Computed values

HSE06 gives In3Al3SbP2As3 (P31m) a computed energy gap of 1.61 eV.
r²SCAN+rVV10 gives a 2D sheet of BiSbSeTe2 (R3m, rhombohedral) (number of layers: 2) a computed energy gap of 0.58 eV.
vdW-DF-cx predicts that a sheet of PbBrI (R3m) (3 layers) has a computed energy gap of 2.35 eV.
PBE0@PBE gives ferroelectric LiNbO3 (R3c) a computed energy gap of 6.15 eV. Experiment gives it a band gap of 4.0 eV (trigonal).
SCAN predicts that the (001) ordered Ge0.5Si0.5O2 surface (C2, monoclinic) (19.0 Å thick) has a computed energy gap of 3.61 eV.
HSE06 predicts that the (010) ordered Ta0.5Nb0.5N surface (Imm2, orthorhombic) (5.7 Å thick) (remark: doubtful: the step to a band edge, which was taken from another method's bands, may not hold here) has a computed energy gap of 0.00 eV.
HSE06@PBE gives germanium (Ge) (P43212, tetragonal) a computed energy gap of 0.84 eV.
PBE0@PBE predicts that scheelite-type zirconium germanate has a computed energy gap of 6.46 eV.